DFT results

platinum dialuminide (PtAl2) (Fm-3m), S trapped at a vacancy of Pt / PBEsol on rescaled r²SCAN geometries (remark: not checked against measurements; the lowest interstitial has a host atom off its site, which may take a high barrier to reach; in the undisturbed crystal it would dissolve less, bind to vacancies much more strongly and perhaps move faster) / log10 of the vacancies per host atom needed to trap half of the S (100 °C): -29.0 / log10 of the vacancies per host atom needed to trap half of the S (400 °C): -16.1 / log10 of the vacancies per host atom needed to trap half of the S (800 °C): -10.1
aqueous cleavage of the Si-O bond of Si(CH2OH)(OH)2-OSiH3 (a cluster model of a low-k film or a silane's monolayer) by water, associative mechanism, in pure water, 3 extra water molecules treated explicitly / ωB97M-V/SMD//B3LYP-D4 (remark: this method missed its lab check) / gas-phase electronic part of the Gibbs energy barrier at 25 °C: -1.9 kJ/mol / continuum solvation part of the Gibbs energy barrier at 25 °C: 12.0 kJ/mol / zero-point part of the Gibbs energy barrier at 25 °C: 16.8 kJ/mol / thermal enthalpy part of the Gibbs energy barrier at 25 °C: -8.1 kJ/mol / entropic (-TΔS) part of the Gibbs energy barrier at 25 °C: 62.3 kJ/mol
polar Pca2₁ phase of ZrO2 with 12.5 cat.% La and compensating vacancies on 3.12% of O sites, (001) thin film, in-plane biaxial strain +2%, one Zr28La4O62 quasirandom supercell, homogeneous ferroelectric switching with the path passing through the tetragonal polymorph / r²SCAN+rVV10 (remark: not checked against measurements; the polar phase is strongly distorted; the tetragonal structure is distorted; the reversed state isn't stable) / barrier to reach the tetragonal phase: 5.7 meV per formula unit
parallel bilayer of GaSe-type AlSe on ZrS2 sliding from AbC AbbA to AbC BccB stacking, registry given bottom first, anions in caps, strained to a shared lattice constant a / optB86b-vdW (remark: not checked against measurements; sensitive to the choice of valence shells) / interlayer binding energy (in AbC AbbA stacking): 20.88 meV/Å² / sliding barrier (out of AbC AbbA stacking): 22.13 meV per unit cell / sliding barrier per area (out of AbC AbbA stacking): 1.865 meV/Å² / sliding barrier (out of AbC BccB stacking): 6.23 meV per unit cell / peak interlayer shear stress (out of AbC AbbA stacking): 380 MPa